Simulation summary

europium (Eu) (space group No. 229); r2SCAN; site-resolved spin magnetic moment of Eu 7.28 μB [expt.: Eu (bcc, Im-3m): ordered moment = 5.9 μB (for Eu, helicoidal structure)]
EuGa2Se4 (europium gallium selenide) (space group No. 70); rVV10; site-resolved spin magnetic moment of Eu 6.79 μB
europium(III) vanadate (EuVO4) (space group No. 141); r2SCAN+D3; site-resolved spin magnetic moment of Eu 5.93 μB
K2EuSiSe5 (space group No. 14); vdW-DF3-opt2; site-resolved spin magnetic moment of Eu 6.74 μB
EuRu4Sb12 (europium ruthenium antimonide) (space group No. 204); r2SCANh; site-resolved spin magnetic moment of Eu 6.95 μB
EuSe2 (space group I4/mcm); RPBE; site-resolved spin magnetic moment of Eu 6.78 μB
EuB6 (space group Pm-3m); revPBE; site-resolved spin magnetic moment of Eu 6.68 μB
perovskite europium manganite; optB88-vdW; site-resolved spin magnetic moment of Eu 6.28 μB; site-resolved spin magnetic moment of Mn 2.71 μB
europium oxysulfate (Eu2O2(SO4)) (space group No. 15); HSE06+D3; site-resolved spin magnetic moment of Eu 5.88 μB; site-resolved spin magnetic moment of O 0.05 μB
trieuropium tetrasulfide (Eu3S4) (space group No. 220); r2SCAN; site-resolved spin magnetic moment of Eu 6.47 μB
rocksalt europium monotelluride; r2SCANh; site-resolved spin magnetic moment of Eu 6.96 μB [expt.: ordered moment = 6.94 μB (NaCl type, for Eu, extrapolated to 0 K)]
Li2EuGeS4 (space group No. 121); AM05; site-resolved spin magnetic moment of Eu 6.78 μB